WAl6Ca4O16 [I-4]
functional: r2SCAN
DOS effective mass md* of the conduction band: 0.55 m_e
effective density of states for electrons at T = 300 K: 1e+19 cm⁻³
energy separation to the next conduction band: 0.26 eV
hole effective mass: 8.5 m_e
valence band DOS mass: 8.5 m_e
300 K effective density of valence-band states NV: 6.3e+20 cm⁻³

CsRbPb2As2 [P3m1]
functional: r2SCAN+rVV10
DOS effective mass md* of the conduction band: 0.36 m_e
effective density of states for electrons at T = 300 K: 5.3e+18 cm⁻³
energy separation to the next conduction band: 0.21 eV
hole effective mass: 0.46 m_e
valence band DOS mass: 1.5 m_e
300 K effective density of valence-band states NV: 4.5e+19 cm⁻³

V2BiAcO8 [I-4m2]
functional: r2SCAN
DOS effective mass md* of the conduction band: 3.4 m_e
effective density of states for electrons at T = 300 K: 1.6e+20 cm⁻³
energy separation to the next conduction band: 0.27 eV
hole effective mass: 4.0 m_e
valence band DOS mass: 6.7 m_e
300 K effective density of valence-band states NV: 4.3e+20 cm⁻³

AmRaF5 [C2/c]
functional: r2SCAN
DOS effective mass md* of the conduction band: 22 m_e
effective density of states for electrons at T = 300 K: 2.7e+21 cm⁻³
energy of the next same-spin conduction band above the lowest conduction band: 2.64 eV
valence band DOS mass: 38 m_e
300 K effective density of valence-band states NV: 5.9e+21 cm⁻³
splitting between the top valence band and the next same-spin band: 0.04 eV

TlBa2Nb3O10 [P4/mmm]
functional: r2SCAN
DOS effective mass md* of the conduction band: 0.88 m_e
effective density of states for electrons at T = 300 K: 2.1e+19 cm⁻³
energy separation to the next conduction band: 0.48 eV
hole effective mass: 2.2 m_e
valence band DOS mass: 4.0 m_e
300 K effective density of valence-band states NV: 2e+20 cm⁻³

Mo2PmRbO8 [P-3m1]
functional: r2SCAN
DOS effective mass md* of the conduction band: 2.8 m_e
effective density of states for electrons at T = 300 K: 1.2e+20 cm⁻³
energy separation to the next conduction band: 0.00 eV
hole effective mass: 4.7 m_e
valence band DOS mass: 11 m_e
300 K effective density of valence-band states NV: 9.7e+20 cm⁻³

MnCd2Se3 [Cc]
functional: r2SCAN+rVV10
DOS effective mass md* of the conduction band: 0.18 m_e
effective density of states for electrons at T = 300 K: 1.9e+18 cm⁻³
energy of the next same-spin conduction band above the lowest conduction band: 1.24 eV
hole effective mass: 1.5 m_e
valence band DOS mass: 2.9 m_e
300 K effective density of valence-band states NV: 1.3e+20 cm⁻³

Na2PbMnCl6 [R3]
functional: r2SCAN+U+rVV10
DOS effective mass md* of the conduction band: 3.1 m_e
effective density of states for electrons at T = 300 K: 1.4e+20 cm⁻³
energy of the next same-spin conduction band above the lowest conduction band: 0.09 eV
hole effective mass: 3.3 m_e
valence band DOS mass: 2.9 m_e
300 K effective density of valence-band states NV: 1.3e+20 cm⁻³

GaCdCl5 [C2/c]
functional: r2SCAN+rVV10
DOS effective mass md* of the conduction band: 0.42 m_e
effective density of states for electrons at T = 300 K: 6.8e+18 cm⁻³
energy separation to the next conduction band: 1.50 eV
hole effective mass: 4.7 m_e
valence band DOS mass: 7.5 m_e
300 K effective density of valence-band states NV: 5.2e+20 cm⁻³

K2N3Br [P4/mbm]
functional: r2SCAN
DOS effective mass md* of the conduction band: 0.89 m_e
effective density of states for electrons at T = 300 K: 2.1e+19 cm⁻³
energy separation to the next conduction band: 0.42 eV
hole effective mass: 2.1 m_e
valence band DOS mass: 4.0 m_e
300 K effective density of valence-band states NV: 2e+20 cm⁻³

C6H8N2O4S [P21/m]
functional: r2SCAN+rVV10
DOS effective mass md* of the conduction band: 6.9 m_e
effective density of states for electrons at T = 300 K: 4.5e+20 cm⁻³
energy separation to the next conduction band: 0.00 eV
hole effective mass: 11 m_e
valence band DOS mass: 8.9 m_e
300 K effective density of valence-band states NV: 6.7e+20 cm⁻³

SnCs2S3 [C2/m]
functional: r2SCAN+rVV10
DOS effective mass md* of the conduction band: 0.52 m_e
effective density of states for electrons at T = 300 K: 9.4e+18 cm⁻³
energy separation to the next conduction band: 0.17 eV
hole effective mass: 2.5 m_e
valence band DOS mass: 2.8 m_e
300 K effective density of valence-band states NV: 1.2e+20 cm⁻³